surface reaction CH3C(O)CHC(CH2)O* + O* ⟶ CH2C(O)CHC(CH2)O* + OH* on the Mo(111) slab / RPBE//rev-vdW-DF2 / activation barrier from the separately adsorbed reactants: 0.65 eV
a free-standing (-111) film of 6 cation layers cut from monoclinic (P21/c) HfO2, bare, doped with 1 Ba for Hf and 1 O vacancy per 44 Å² cell, dopants in the outermost cation layer / one-shot HSE06 on r²SCAN+rVV10 orbitals and geometries (remark: not checked against measurements) / solution energy (taking up rock-salt BaO and giving off monoclinic HfO2): -1.160 eV per Ba
F-doped amorphous In-Ga-O (one F_O, In:Ga = 3:1), O site originally coordinated by Ga (1.97 Å) and three In (2.12, 2.19 and 2.32 Å) / DFT-r2SCAN (remark: a learned potential made the glass; not checked against measurements; one site in one model; in a larger cell the conduction band may take its electrons) / transition level below conduction band (+1/-1): -1.35 eV
tetragonal (P42/nmc) Hf0.5Zr0.5O2:Zn with Zn at a cation-site fraction of 3.12% and compensating V_O at an O-site fraction of 1.56%, film constrained in plane to the (111) net of the polar phase, biaxially strained by -2%, own lowest-energy orientation, alloy modeled by one Zr16Hf15ZnO63 SQS / DFT (LDA) (remark: not checked against measurements; the tetragonal cell is distorted, and is tetragonal only on average) / calculated band gap (counting any defect levels): 3.91 eV
amorphous SiO2 with 4.1 OH groups/nm², Si atom (in a molecule with no bond to the surface; bonded to N and 3 C) of intact adsorbed trimethyl(pyrrolidino)silane, coverage 0.69 × 10¹⁴ cm⁻² / PBEsol ΔSCF on r²SCAN+rVV10 geometries (remark: its lab check passed, but had no case like this; one small patch, and a learned potential made the glass; the surface is metastable, as it has a lower form; at best metastable, as a reacted form is lower) / core-level Si 2p3/2 binding energy (from the vacuum level of the adsorbate-free surface, calibrated to one measured line): 106.34 eV / core-level Si 2p3/2 binding-energy shift (relative to the substrate's own line): -2.25 eV
Si–H bond-breaking step for Si(OSiH3)3-H + HCl in aqueous solution (Si native oxide cluster model), 1 M pre-complexed etchant, +3 explicit H2O, direct reaction, no adduct formed / ωB97M-V/C-PCM//B3LYP-D4 (remark: this method missed its lab check) / Gibbs energy barrier at 25 °C (largest rise from the reactants or any minimum reached first): 135.7 kJ/mol / log10 of the Eyring rate per bond in s⁻¹ (25 °C, 1 mol/L of preassociated etchant): -11.0
an N dangling bond (backed by three Ga) with added H near the interface of SiO2 on the polar faces of GaN, 1.1 Å into the GaN from interface 2, the N face, (000-1), of GaN against SiO2 / DFT-HSE06 (remark: one site in one model; a lower structure may be missing; not checked against measurements) / passivation reaction energy (negative if exothermic) exchanging atoms with H2 molecules (Fermi level at mid-gap of GaN): -2.73 eV
perovskite superlattice with SrTiO3 and BaTiO3 layered parallel to the (001) plane, 2 and 2 cation planes in turn, stress-free, space group Cm, pseudocubic axes a ≤ b / DFT-PBEsol (remark: not checked against measurements; the cell is polar, so this may be a frozen ferroelectric's response; its symmetry isn't settled; omits the quantum motion that keeps real SrTiO3 non-polar) / ionic polarization from formal charges: 19.4 μC/cm²
Ca-substituted polar orthorhombic Hf0.5Zr0.5O2 with Ca on 3.12% of cation sites and 1.56% of the O sites vacant to compensate it, coherently strained (001) film, -2% biaxial, disorder represented by one Zr16Hf15CaO63 quasirandom cell, single ferroelectric domain, 1-axis long, 3-axis parallel to the fluorite-referenced polarization / DFT-PBEsol (remark: not checked against measurements; functionals disagree widely) / piezoelectric constant e33: -0.71 C/m²
loss of one H atom from adsorbed AlHCl to the Ru(0001) surface, leaving AlCl* and H* / harmonic transition-state theory on rev-vdW-DF2 (remark: this method missed its lab check on barriers) / log10 of the backward rate constant in s⁻¹ (300 °C, per site at unit coverages): 12.3
the reaction cyclo[CH2CH2CHCHCH]* → CpH* + H* on Si-terminated PtSi(011) (axes b < a < c) / harmonic transition-state theory on optB88-vdW//rev-vdW-DF2 (remark: the same calculation in rev-vdW-DF2 missed its lab check on barriers) / log10 of the forward rate constant in s⁻¹ (200 °C): 5.7 / log10 of the forward rate constant in s⁻¹ (300 °C): 7.2 / log10 of the forward rate constant in s⁻¹ (400 °C): 8.2 / log10 of the backward rate constant in s⁻¹ (300 °C, per site at unit coverages): 2.3
body-centered cubic Hg, geometry optimized at the r²SCAN level / PBEsol + Boltzmann transport with a constant mean free path (remark: the same calculation in r2SCAN missed its lab check; the lattice has imaginary phonons at 295 K in one or more functionals) / ordinary weak-field Hall coefficient at 295 K (negative if electron-like): -6.54 ×10⁻¹⁰ m³/C
dissociation of adsorbed Si2H6 into 2 adsorbed SiH3 on the Si-terminated TaSi2(10-12) surface / harmonic transition-state theory on r²SCAN+rVV10//rev-vdW-DF2 (remark: the same calculation in rev-vdW-DF2 missed its lab check on barriers; it probably has a faster way to split; no saddle, as the path falls straight to the products) / log10 of the backward rate constant in s⁻¹ (300 °C, per site at unit coverages): 6.9 / log10 of the reaction probability per collision from the gas (300 °C): 0.0
a-ZrO2 on a-Al2O3, Zr atom (bonded to 6 O at 2.02 to 2.32 Å; 2.4 Å from the defect's centre; 5.0 Å into the amorphous ZrO2 from the interface) at an O vacancy (charge +1; spin moment 1 μB; 3.1 Å into the amorphous ZrO2 from the interface) in a stack / HSE06 ΔSCF (remark: atoms' shifts narrowly missed their lab check; one small model of the interface; the mean of any spin-split line; includes a wider rearrangement of the stack; includes a move of the unpaired electrons, which photoemission may not show) / core-level Zr 3d binding-energy shift (relative to the mean line inside the amorphous ZrO2 without the defect): -0.38 eV
the aqueous equilibrium [Ca(H2O)9]²⁺ + Cl⁻ ⇌ [CaCl(H2O)6]⁺ + 3 H2O / ωB97M-V/C-PCM//B3LYP-D4 with no outer waters (remark: the same calculation in ωB97M-V/SMD missed its lab check) / log10 of the binding constant at 25 °C: 3.1
S solute atom at the Σ3 (111) symmetric tilt grain boundary about [1-10] in fcc Ir, one segregated atom for every 0.77 nm² of boundary / DFT-r2SCAN (remark: not checked against measurements) / free-surface segregation energy from a substitutional site in bulk Ir (negative if bound) (solute left where the cleavage finds it): -3.26 eV
reaction of the F⁻ anion with SiH(GeH3)(SiH3)–GeH3 (model compound for SiGe) that cleaves the Si–Ge linkage in water, associative alternative to the lowest reaction path identified, at 1 M etchant with 3 more explicit waters / ωB97M-V/SMD//B3LYP-D4 (remark: this method missed its lab check; rough, as a constrained structure stands in for a saddle; ωB97M-V's barriers for Ge and SiGe are far above those from measured etch rates) / Gibbs energy barrier at 25 °C (largest rise from the reactants or any minimum reached first): 95.2 kJ/mol
amorphous HfO2 with 6.7 OH/nm², reaction O-H* + HfCp(NMe2)3 → O-Hf(NMe2)3* + CpH (HfCp(NMe2)3 = (cyclopentadienyl)tris(dimethylamido)hafnium), surface cell area 1.19 nm² / r²SCAN+rVV10 (remark: this method missed its lab check on barriers; a higher saddle may lie on the way; crowded by its periodic images; one patch of a glass that a learned potential made; other bonds change too) / transition-state energy (relative to the separated reactants): -0.60 eV
SiCl3N(C(CH3)(NCH3))(CH3) adsorbed on Si-terminated MnP-type RhSi(011) (axes b < a < c) / rev-vdW-DF2 (remark: a lower, chelated state may have been missed) / zero-point energy change on adsorption: 0.05 eV / net Bader charge on the adsorbate: -0.11 e / work function change on adsorption (one adsorbate per 1.58 nm²): -1.07 eV / highest harmonic wavenumber of the adsorbate: 3074 cm-1
ZrSi2-type LuGe2, structure optimized with r2SCAN, axes chosen so that b > a > c / DFT-r2SCAN / product ρλ of resistivity and mean free path (constant mean free path, along a): 12.2 ×10⁻¹⁶ Ω m² / product ρλ of resistivity and mean free path (constant mean free path, along b): 22.9 ×10⁻¹⁶ Ω m² / product ρλ of resistivity and mean free path (constant mean free path, along c): 9.45 ×10⁻¹⁶ Ω m² / product ρλ of resistivity and mean free path (constant mean free path, from the conductivity's mean over directions): 13.0 ×10⁻¹⁶ Ω m²
F2 on amorphous Si3N4 (4.3 NH2 and 4.3 NH per nm²), coverage 0.86 per nm², reacted: split into 2 × F (on Si), 1 F-F bond opened / r²SCAN+rVV10 (remark: one small patch, and a learned potential made the glass; the surface is metastable, as it has a lower form) / net Bader charge on the adsorbate's original atoms: -1.77 e / vacuum level shift on adsorption: 0.44 eV
one-electron reduction of [VO(OH)(H2O)4]⁺ to [V(OH)2(H2O)4]⁺ with uptake of one H⁺ in water / ωB97M-V/SMD//B3LYP-D4 with no outer waters (remark: this method missed its lab check; the method's mean absolute error on like measurements is 0.49 V) / standard reduction potential vs SHE: 0.61 V
initially unpassivated copper (100) surface with oxygen adsorbed to an areal density of 11.8 atoms/nm², reaction O(g) → O(surface), 1.01 nm² supercell / RPBE//r²SCAN+rVV10 (remark: r2SCAN+rVV10 missed its lab check; a rebuilt layer, which a real surface needn't reach) / mean reaction energy (from zero up to this coverage): -3.94 eV
product complex of the gas-phase reaction Al(CH3CH(CH3)O)(CH3)2 + Si(NH2)4 → Al(CH3CH(CH3)O)(CH3)(NH2) + Si(CH3)(NH2)3, singlet; second reactant: a molecular model of an amino group; surface modeled: silicon nitride / PW6B95-D3(BJ)//ωB97X-D3(BJ) (remark: not checked against measurements) / enthalpy at 298 K relative to the separated reactants: -128.9 kJ/mol